Calculated properties

Calculations on SiH(NMe2)3 adsorbed on a free monolayer of MoS2, with one top S in 16 missing (undissociated, 0.72 molecules/nm²) with r2SCAN+rVV10 (remark: the gap nearly closes, so it's sensitive to the cell and method) yield a shortest non-bonded adsorbate H to surface S distance of 2.80 angstrom.